Computed values

With r²SCAN, we obtain for BeHgZn3Se5 in C2 (C2 order with 50% unlike pairs) an E_form of -0.71 eV per atom.

With rVV10, we obtain for ordered Hg0.25Zn0.75Te in I-42m, No. 121 (remark: doubtful: it includes the strain energy of another functional's geometry) an E_form of -0.30 eV per atom.

With PBEsol, we obtain for Lu2Ni3MnGe4 in P-4m2, No. 115 an E_form of -0.62 eV per atom.

With PET-OMAD-S (machine-learned potential), we obtain for ordered Hg0.5Zn0.5Se in Pmc21, No. 26 an E_form of -0.43 eV per atom.

Calculations on POBr3 (phosphoryl bromide) in Pmn21, No. 31 with r2SCAN+D4 (remark: doubtful: it includes the strain energy of another functional's geometry) yield an E_form of -1.00 eV per atom. In the lab, POBr3 (Pnma) shows a formation enthalpy of -458.6 kJ/mol (298.15 K).

Calculations on HfPdGa in P-62m, No. 189 with OFR2 yield an E_form of -0.73 eV per atom.

Calculations on Cd7HgS6Se2 in P3m1, No. 156 with LDA (remark: doubtful: it includes the strain energy of another functional's geometry) yield an E_form of -0.58 eV per atom.

Calculations on Ta2Nb2SiC2 in R3m, No. 160 with vdW-DF2 (remark: doubtful: it includes the strain energy of another functional's geometry) yield an E_form of -0.31 eV per atom.

Calculations on Pt3Fe4 in I4/mmm, No. 139 with MACE-MPA-0 (machine-learned potential) yield an E_form of -0.11 eV per atom.

Calculations on TaRe2Se4Te2 in P3m1, No. 156 with MACE-MPA-0 (machine-learned potential) (remark: doubtful: it includes the strain energy of another functional's geometry) yield an E_form of -0.16 eV per atom.

Calculations on Sc2TiN3 in Cmmm, No. 65 with SevenNet-0 (machine-learned potential) yield an E_form of -1.89 eV per atom.

Calculations on C10H12N2O8Te2 in P-1, No. 2 with LDA (remark: doubtful: it includes the strain energy of another functional's geometry) yield an E_form of -0.38 eV per atom.

With PET-MAD-S 1.6+D3(BJ) (machine-learned potential), we obtain for ordered Cd0.8Zn0.2S in I-4m2, No. 119 an E_form of -0.89 eV per atom.

Calculations on Ag4In3SbO4S4 in I4mm, No. 107 with vdW-DF-cx (remark: doubtful: it includes the strain energy of another functional's geometry) yield an E_form of -0.76 eV per atom.

Calculations on AsN2F5 in Immm, No. 71 with LDA (remark: doubtful: it includes the strain energy of another functional's geometry) yield an E_form of -1.63 eV per atom.

Calculations on Cu2HgGeSe3Te in Cm, No. 8 with PET-MAD-S 1.6 (machine-learned potential) yield an E_form of -0.25 eV per atom.